r2SCAN+rVV10 predicts that a (001)-oriented surface of MgHg3Se4 [I-42m, No. 121] (terminated by half a layer of Hg over 2 Se) has a computed surface band gap of 0.30 eV.
r2SCAN with HSE06 band edges predicts that V_{O} in NaBa3TaO6 [R-3c, No. 167] (remark: further charges may be stable) has a zero-phonon line for hole capture in charge state +1 of 3.06 eV, a relaxation energy for hole capture in charge state +1 of 0.83 eV, an average phonon energy for hole capture in charge state +1 of 48 meV, a lower limit of the Huang-Rhys parameter for hole capture at q = +1 of 17.3, a classical barrier for nonradiative hole capture in charge state +1 of 1.51 eV and a PL peak position for radiative hole capture by the +1 charge state of 2.24 eV.